{"formula": "SiC (silicon carbide)", "sg": "F-43m, no. 216", "case": "V_C at the C core of the 30° Shockley partial dislocation, Burgers vector 1/6⟨112⟩, line along ⟨110⟩, glide plane (111), core structure: glide set, with its core atoms paired along the line, one defect per 12.3 Å of line", "xc": "r²SCAN", "distance of the lowest-energy site from the dislocation core centre, charge state +1 [Å]": 0.5, "excess Voronoi cell volume in the defect-free core at its preferred segregation site (charge state +1) [%]": -4.2}
{"formula": "W (tungsten)", "sg": "Im-3m, no. 229", "case": "substitutional Ru (W site) at the 1/2⟨111⟩ dislocation of edge character, slip vector 1/2⟨111⟩ on (110), line sense along ⟨112⟩, one defect per 7.7 Å of dislocation length", "xc": "PBEsol", "distance of the lowest-energy site from the dislocation core centre [Å]": 0.7}